DFT results

crystal & space group & case & method & remark & result \\
\hline
Ag2ZnTiS3Te & Cm & - & DFT-HSE06 & - & computed energy band gap 1.3 eV \\
monoclinic Pt₂CoNi & C2/m, no. 12 & - & MS0 & doubtful: it includes the strain energy of another functional's geometry & enthalpy of formation -0.3 eV atom⁻¹ \\
tetragonal LuZnGa₂ & P4/mmm, no. 123 & - & DFT-PBEsol & without LO-TO splitting & highest Γ-point phonon frequency 192 1/cm \\
Sr3Al2As4 & C2/c & +1.5% biaxial strain in the (100) plane, other dimensions held & DFT-HSE06 & - & computed minimum direct band gap 1.847 eV \\